RbCuGaN2 [P-4m2] / PBE / magnetization M 0.17 Bohr magnetons per atom